NH4In4Br5 (P-4)
functional: r2SCAN+rVV10
G: 9 GPa
Young modulus: 23 GPa

CaNb2CN2 (P-3m1)
functional: r2SCAN
G: 167 GPa
Young modulus: 404 GPa

CoB (F-43m)
functional: r2SCAN+rVV10
G: 7 GPa
Young modulus: 19 GPa

divanadium carbide (V2C) (P-3m1)
functional: r2SCAN
G: 98 GPa
Young modulus: 258 GPa